Task: estimate the transition-state theory on optB88-vdW//r2SCAN+rVV10 (no better than guessing on published processes) result for the initial uptake of tris(tert-butoxy)(hydroxy)silane with no inhibitor on bare Ru(0001) versus amorphous SiO2 with 4.1 OH per nm² (precursor at 10 Pa) (remark: r2SCAN+rVV10 missed its lab check on sticking probabilities; first steps on ideal surfaces, not a film's selectivity; one patch of a glass that a learned potential made; the limits are for a further step that takes 1 s or no time; the slab has a lower form; this approach missed its lab check on selectivity).
Answer: log10 uptake-rate ratio, Ru(0001) over SiO₂, at 250 °C (lower bound) 0.0, log10 uptake-rate ratio, Ru(0001) over SiO₂, at 350 °C (lower bound) 2.9, upper estimate of log10 of the uptake rate on Ru(0001) relative to SiO₂ at 250 °C 3.9 and upper estimate of log10 of the uptake rate on Ru(0001) relative to SiO₂ at 350 °C 4.6